formula & symmetry & system & theory & remark & result \\
\hline
Ni3Sn-type La3Al & P63/mmc & neutral La vacancy, La-rich & DFT-r2SCAN & - & unrelaxed formation energy 1.49 eV \\
AsO$_{5}$P(011) surface & P2$_{1}$2$_{1}$2$_{1}$ & top layer O, then O, P and 2 O & DFT-r2SCAN & - & surface energy 1.36 J/m² \\
AgK$_{5}$O$_{2}$S & P4/mmm & N at the O position & r2SCAN+rVV10 with HSE06 band edges & - & emission width at 300 K (hole capture at charge -1) 0.45 eV \\
HgMg$_{3}$O$_{4}$ & Cmmm & vacant Hg site, chemical potential limit: equilibrium with host decomposition phases & r2SCAN with HSE06 band edges & further charges may be stable & formation energy with Fermi level at valence band top (charge +2) 2.34 eV; formation energy with Fermi level at valence band top (charge -1) 1.73 eV; formation energy with Fermi level at valence band top (charge -2) 2.53 eV \\
C$_{12}$H$_{16}$CuN$_{4}$O$_{4}$(010) surface & P2$_{1}$/c & top layer a half-occupied layer of H, then H, H, H, O, CO, C, C$_{2}$H$_{3}$, C, N, CuC$_{2}$H$_{2}$N$_{2}$, N, C, C$_{2}$H$_{3}$, C, CO, O, H, H, H, 2 H and H & r2SCAN+rVV10 & - & filled surface states above valence top 0.41 eV; tensile surface stress averaged over directions 0.0 N/m \\
copper magnesium vanadium oxide (CuMgVO$_4$) & No. 63 & Mg on the Cu site & r2SCAN with HSE06 band edges & further charges may be stable & emission width at 300 K (hole capture at charge 0) 0.52 eV \\
Lu$_{2}$O$_{6}$W & P2$_{1}$2$_{1}$2$_{1}$ & Mg at the Lu position, Wyckoff site 4a, x = 0.01, y = 0.1, z = 0.47 & r2SCAN with HSE06 band edges & - & zero phonon line (electron capture at charge 0) 3.86 eV; relaxation energy (electron capture at charge 0) 1.48 eV; mean phonon energy (electron capture at charge 0) 47 meV; lower bound on the Huang Rhys factor (electron capture at charge 0) 31.9; classical barrier to nonradiative capture (electron capture at charge 0) 0.95 eV; emission peak if radiative (electron capture at charge 0) 2.38 eV \\
Lu$_{1.5}$Y$_{0.5}$O$_{3}$ & Ia$\bar{3}$ & random substitutional alloy & DFT-r2SCAN & - & formation energy -3.86 eV per atom \\
Ca$_{2}$N$_{3}$P(001) surface & Cmce & top layer N, then Ca & DFT-r2SCAN & - & surface energy 1.27 J/m² \\
AsOYZn & P4/nmm & As on the O site & DFT-HSE06 & - & transition level above valence band (+3/+2) 0.07 eV; transition level below conduction band (+3/+2) 1.73 eV; transition level above valence band (+2/+1) 0.18 eV; transition level below conduction band (+2/+1) 1.62 eV; transition level above valence band (+1/0) 0.85 eV; transition level below conduction band (+1/0) 0.94 eV \\
CaZn$_{1.5}$Au$_{0.5}$ & Imma & random substitutional alloy & DFT-r2SCAN & - & mixing energy -41.8 meV/atom; interaction parameter -0.334 eV per shared site; density 6.25 g/cm³; volume above Vegard's law -0.5 % \\
Fe$_{2}$Si$_{2}$Yb & I4/mmm & neutral vacant Fe site, Fe-rich limit & DFT-r2SCAN & - & unrelaxed formation energy 1.90 eV; change of net moment -1.8 μB \\
O$_{4}$RhV(001) surface & Cmcm & top layer a half-occupied layer of Rh, then O, from the bulk band edges & DFT-r2SCAN & - & ionization energy 5.68 eV \\
O$_{7}$Re$_{2}$ & P2$_{1}$2$_{1}$2$_{1}$ & - & r2SCAN+rVV10 & - & layer electron affinity 6.05 eV; layer thickness between outermost nuclei 6.94 Å; layer spacing in the crystal 7.51 Å; shortest contact between layers 2.83 Å \\
sulvanite Cu$_{3}$NbS$_{4}$ & P$\bar{4}$3m & Cl at the S position, at the defect's most favorable μ limit & r2SCAN with HSE06 band edges & - & formation energy with Fermi level in mid gap 1.15 eV \\
CuPt2S4 & P2/m & As on S's site, site 2n at 0.24 0.5 0.78, in the growth that favours it most & r2SCAN with HSE06 band edges & - & formation energy with Fermi level at valence band top (charge 0) 1.53 eV; formation energy with Fermi level at valence band top (charge -1) 1.56 eV \\